Calculated properties

Crystal, Space group, Functional, Result
rhombohedral RbAg2SbCl6, "R3, No. 146", HSE, calculated least direct gap 4.02 eV; calculated band gap with spin-orbit coupling 3.75 eV; calculated least direct gap with spin-orbit coupling 3.82 eV
PtTiF6, C2/m, r2SCAN+rVV10, calculated least direct gap 1.82 eV; calculated band gap with spin-orbit coupling 1.50 eV
monoclinic Th2NpN5, "C2/c, No. 15", r²SCAN, calculated least direct gap 0.76 eV; calculated band gap with spin-orbit coupling 0.55 eV
rhombohedral CrF3·3H2O, "R3m, No. 160", HSE, calculated least direct gap 5.88 eV